Calculated properties

## cubic Li$_7$Mg in Fm$\bar{3}$m
r²SCAN results
unscreened plasma energy of free electrons: 6.06 eV
lowest plasmon: 8.11 eV
plasmonic quality −ε1/ε2 at 633 nm: 5.2
sunlight absorbed by an opaque piece: 12 %
daylight through a 10 nm film: 64 %
mean interband ε2 from 800 to 2500 nm: 8.3